In the lab, GaAs (cubic, F-43m) shows an electron affinity of 4.07 eV. When WZ gallium arsenide(11-20) (d$_{slab}$ = 12.0 Å) is calculated with HSE06@PBE, the electron affinity χ is 3.65 eV. We ran DFT-LDA on CaMgS$_2$(10-10) (R-3m, no. 166) (d$_{slab}$ = 4.5 Å) and found that its electron affinity χ is 2.73 eV. We ran GGA-PBEsol on lanthanum trihydride(110) (Fm-3m, no. 225) (d$_{slab}$ = 7.8 Å) and found that its electron affinity χ is 1.86 eV. When Cu$_4$OS(110) (P-43m, no. 215) (d$_{slab}$ = 6.4 Å) is calculated with PBE+U, the electron affinity χ is 4.36 eV. Experimentally, SiO2 (phase not stated) has an electron affinity of 0.9 eV. We ran HSE06@PBE on alpha-quartz silica(0001) (d$_{slab}$ = 5.5 Å) and found that its electron affinity χ is 4.33 eV. We ran PBE+D3(BJ) on a sheet of SnGeS4 (P2/m) (1 layer) and found that its electron affinity χ is 5.49 eV. When a 2D slab of Au$_2$MgS$_4$Si (Pmn2$_1$, no. 31) (number of layers: 2) is calculated with HSE06@PBE (remark: doubtful: the step to a band edge, which was taken from another method's bands, may not hold here), the electron affinity χ is 3.16 eV. We ran PW91 on the (100) surface of GeSc2SeTe3 (Imm2) (8.6 Å film) and found that its electron affinity χ is 4.17 eV. We ran MS2 on AlBN$_2$(11-20) (P3m1, no. 156) (d$_{slab}$ = 8.6 Å) and found that its electron affinity χ is 2.27 eV. When ordered InAs$_{0.5}$P$_{0.5}$(11-20) (P3m1, no. 156) (d$_{slab}$ = 6.3 Å) is calculated with GGA-PBEsol, the electron affinity χ is 4.30 eV. When the (11-20) face of alpha-alane (aluminum hydride) (d$_{slab}$ = 11.2 Å) is calculated with PBE+D3, the electron affinity χ is 4.86 eV. When a 2D slab of ordered PdTe$_{0.5}$Se$_{1.5}$ (P2$_1$, no. 4) (1 layer thick) is calculated with optB88-vdW (remark: doubtful), the electron affinity χ is 4.03 eV. We ran revPBE+D3(BJ) on ordered InP$_{0.5}$Sb$_{0.5}$(11-20) (P3m1, no. 156) (d$_{slab}$ = 4.4 Å) and found that its electron affinity χ is 3.28 eV. When thallium bismuth telluride(10-10) (R-3m, no. 166) (d$_{slab}$ = 7.9 Å) is calculated with r²SCAN, the electron affinity χ is 4.36 eV. We ran DFT-LDA on ordered Si$_{0.5}$Ge$_{0.5}$(001) (Pmma, no. 51) (11.1 Å slab, dangling bonds saturated with H) and found that its electron affinity χ is 3.87 eV. We ran GGA-PBEsol on a (010) film of HfZrO4 (about 10 Å thick (on the ordered crystal's own axes), with Se for the outermost O) and found that its electron affinity χ is 4.57 eV. We ran GGA-PBE on a (100)-cut slab of Al$_3$AsP$_2$ (~8 Å thick ({110} of the parent cubic lattice), outermost As replaced by Sb) and found that its electron affinity χ is 4.20 eV. In the lab, SnS2 (P-3m1) shows an electron affinity of 4.16 eV (single crystal, 300 K, slight surface contamination, possible band bending, XPS and IPES). When a 2D slab of 4H-tin disulfide (P6$_3$mc, no. 186) (number of layers: 4) is calculated with DFT-LDA (remark: doubtful), the electron affinity χ is 5.90 eV. We ran DFT-LDA on zinc-blende copper(I) chloride(110) (d$_{slab}$ = 9.4 Å) and found that its electron affinity χ is 4.46 eV. When CaCdF$_4$(11-20) (R-3m, no. 166) (d$_{slab}$ = 7.6 Å) is calculated with GGA-PBEsol, the electron affinity χ is 3.00 eV. We ran GGA-PBE on GeSc$_2$Se$_2$Te$_2$(100) (Imm2, no. 44) (d$_{slab}$ = 8.4 Å) and found that its electron affinity χ is 4.08 eV. We ran PBE+D3(BJ) on a 2D slab of MoS$_3$Se$_3$W$_2$ (Cm, no. 8) (number of layers: 2) (remark: doubtful) and found that its electron affinity χ is 4.14 eV. When Al$_6$As$_3$P$_2$Sb(10-10) (P31m, no. 157) (d$_{slab}$ = 18.1 Å) is calculated with GGA-PBE, the electron affinity χ is 3.76 eV. In experiments on BN (cubic, F-43m), the electron affinity is -0.3 eV. When a 2D slab of boron nitride (P-6m2, no. 187) (number of layers: 2) is calculated with r²SCAN+rVV10 (remark: doubtful), the electron affinity χ is 1.02 eV. When hexagonal lanthanum chloride(0001) (d$_{slab}$ = 8.8 Å) is calculated with GGA-PBE, the electron affinity χ is 3.57 eV. We ran GGA-PBEsol on perovskite yttrium chromite(100) (d$_{slab}$ = 11.1 Å) (remark: not the ground state) and found that its electron affinity χ is 3.53 eV. As measured, PbSe (Fm-3m) has an electron affinity of 4.2 eV. We ran rev-vdW-DF2 on a 2D slab of lead selenide (Cmcm, no. 63) (number of layers: 4) and found that its electron affinity χ is 3.74 eV. Experimentally, GaSb (F-43m) has an electron affinity of 4.1 eV. We ran GGA-PBEsol on the (11-20) surface of wurtzite GaSb (P63mc) (4.3 Å film) and found that its electron affinity χ is 3.86 eV. When a 2D slab of tetragonal BiLaOS$_2$ (number of layers: 2) is calculated with PBE+D3(BJ), the electron affinity χ is 4.50 eV. We ran PBE+D3(BJ) on a sheet of Al2SeS (R3m) (3 layers) (remark: doubtful) and found that its electron affinity χ is 4.06 eV. We ran HSE on a 2D slab of ordered GaTe$_{0.5}$S$_{0.5}$ and found that its electron affinity χ is 3.47 eV. We ran PBE+D3 on CsKTe$_3$(110) (Cmc2$_1$, no. 36) (d$_{slab}$ = 6.9 Å) and found that its electron affinity χ is 3.19 eV.